DFT results

PBE run on B6 Ca1 [Pm3̄m, no. 221], cell parameters taken from YB₆ finished: calculated band gap Eg = 0.0 eV; vs measured: unstrained B6 Ca1 (Pm-3m): band gap 1.0 eV
PBEsol run on MgAgAs-type ErAuSn finished: formation energy per atom = -0.8 eV per atom
PBEsol run on In4Al2P3As3 [Pmm2], -3% biaxial strain in the (001) plane finished: cell parameter a = 4.000 Å, unit cell dimension b = 4.017 Å, unit-cell parameter c = 18.07 Å, density = 4.751 g cm⁻³, mean nearest-neighbour distance = 2.474 Å, smallest first-neighbour distance of phosphorus = 2.386 Å
PBE run on Nb1 O5 Ta1 [P1, no. 1], ordered P1 structure with 67% unlike-atom pairs (remark: doubtful: the cells may differ in a second way, such as a distortion that only some of them made, so their differences needn't come from the stated change) finished: energy relative to the ordered Pm structure = -7.199 meV per atom
LDA run on ordered MoS₀.₅Se₁.₅, atomically thin sheet, biaxial in-plane strain ε = +0.8% finished: calculated lowest direct band-gap energy E_dir = 1.556 eV
GW (G0W0 from PBE) run on As1 La1 Li3 P1 [P3m1, no. 156] finished: calculated band gap Eg = 0.8 eV
PBE run on Bi2 Fe1 O6 Ru1 [R3, no. 146], -1.5% strain applied along the [0001] axis finished: magnetic moment = 0.4 Bohr magnetons per atom
SevenNet-0 (machine-learned potential) run on Ti2Mo2C3Si [P63/mmc] (remark: without LO-TO splitting) finished: maximum zone-center phonon frequency (no LO-TO splitting) = 583 cm^-1
r²SCAN run on Co1 Cu1 F6 Li1 [Cmm2, no. 35] finished: magnetic moment = 0.0 Bohr magnetons per atom
PBEsol run on C1 N4 Ti4 W1 [P3m1, no. 156] finished: formation energy per atom = -1.1 eV per atom
PBEsol run on Bi1 Ga1 In2 O6 [R3, no. 146] finished: reciprocal of the direction-averaged inverse hole effective mass = 1.961 m0
PBEsol run on Ag5Zn8 [I-43m], +1.5% uniaxial strain along [111] (remark: doubtful) finished: density of states within about 0.4 eV of the Fermi energy = 0.194 states/eV per atom, E_strain = 0.703 meV per atom